We ran PBE0 on interstitial N next to interstitial N in monoclinic HfO2 (P21/c) (remark: N_i can rearrange into a lower defect) and found that its E_bind for Nᵢ⁺² + Nᵢ⁺² → (Nᵢ-Nᵢ)⁺⁴ (energy released on pairing) is 0.00 eV, its E_bind for Nᵢ⁺¹ + Nᵢ⁺¹ → (Nᵢ-Nᵢ)⁺² (energy released on pairing) is 1.96 eV, its E_bind for Nᵢ⁰ + Nᵢ⁰ → (Nᵢ-Nᵢ)⁰ (energy released on pairing) is 3.18 eV, its E_bind for Nᵢ⁻¹ + Nᵢ⁰ → (Nᵢ-Nᵢ)⁻¹ (energy released on pairing) is 2.42 eV and its E_bind for Nᵢ⁻¹ + Nᵢ⁻¹ → (Nᵢ-Nᵢ)⁻² (energy released on pairing) is 1.60 eV.